HSE06+D3(BJ) predicts that a 2D sheet of ScLuS$_{2}$Br$_{2}$ [Pmm2, #25] (2 monolayers) has a calculated energy gap of 3.27 eV. HSE06 predicts that the In$_{5}$PAs$_{2}$Sb$_{2}$(100) surface [I$\bar{4}$m2, #119] (slab thickness = 6.6 Å) has a calculated energy gap of 0.67 eV. PBEsol gives the (101) surface of scheelite-type YVO4 [I41/a] (9.1 Å film) a calculated energy gap of 3.01 eV. As measured, bulk YVO4 (I41/amd) has a band gap of 3.7 eV (phosphor host, Eu activated). HISS predicts that the intermetallic NiAl$_{5}$(110) surface [P4/mmm, #123] (slab thickness = 9.9 Å) has a calculated energy gap of 0.00 eV. SCAN+rVV10 predicts that CaHfSb$_{2}$ (calcium hafnium antimonide) [R$\bar{3}$m, #166] has a calculated energy gap of 0.00 eV. HSE06+D3 predicts that Sc$_{2}$TeSeCl$_{2}$ [C2/c, #15] has a calculated energy gap of 1.73 eV. r2SCAN+D3(BJ) predicts that the (110) surface of AuO [P21/c] (7.8 Å film) has a calculated energy gap of 0.00 eV. HISS gives the intermetallic Mo$_{3}$Cr(110) surface [P4/mmm, #123] (slab thickness = 6.5 Å) a calculated energy gap of 0.00 eV. PBEsol predicts that the intermetallic RhCo$_{3}$(110) surface [P4/mmm, #123] (slab thickness = 5.4 Å) has a calculated energy gap of 0.00 eV. r2SCAN+D4 predicts that the (010) facet of Na$_{5}$InO$_{4}$ (sodium indium oxide) [Pmmn, #59] (slab thickness = 3.8 Å) has a calculated energy gap of 1.25 eV. r2SCAN+rVV10 gives Mo$_{2}$STe$_{3}$ [Pm, #6] a calculated energy gap of 0.00 eV. HSEsol gives the (100) surface of Y3AsS2 [Immm] (3.9 Å film) a calculated energy gap of 0.00 eV. HSE12 gives a 2D sheet of SbTeBr [P3m1, #156] (layer number N = 1) a calculated energy gap of 2.13 eV. HSE06 gives CaSrNaKBr$_{6}$ [R3, #146] a calculated energy gap of 5.72 eV. r²SCAN gives AlInPAs [Cm, #8] a calculated energy gap of 1.58 eV. HSE06 gives Zn$_{4}$In$_{4}$Ga$_{3}$Ge (zinc indium gallium germanide) [P1, #1] a calculated energy gap of 0.00 eV. HSEsol gives intermetallic NiRh$_{7}$Pd$_{2}$ [C2, #5] a calculated energy gap of 0.00 eV. HSE06 gives PtAu3 [P4/mmm] a calculated energy gap of 0.00 eV. PBEsol predicts that the intermetallic Hf$_{4}$Ru$_{3}$Ir(100) surface [I4/mmm, #139] (slab thickness = 9.1 Å) has a calculated energy gap of 0.00 eV. MS0 predicts that BaAgNiF6 [C2] has a calculated energy gap of 0.39 eV. HSE06 predicts that the (110) surface of Mg5Zr4 [I4/mmm] (13.9 Å film) has a calculated energy gap of 0.00 eV. optPBE-vdW gives the intermetallic BaMg$_{2}$Ag$_{2}$Ga$_{2}$(10$\bar{1}$1) surface [R$\bar{3}$m, #166] (slab thickness = 3.9 Å) a calculated energy gap of 0.00 eV. N12 predicts that the intermetallic Sc$_{4}$IrCu$_{2}$Zn(10$\bar{1}$0) surface [R$\bar{3}$m, #166] (slab thickness = 5.3 Å) has a calculated energy gap of 0.00 eV. PBEsol gives ZnSb$_{2}$ (zinc antimonide) [P4$_{3}$2$_{1}$2, #96] a calculated energy gap of 0.75 eV.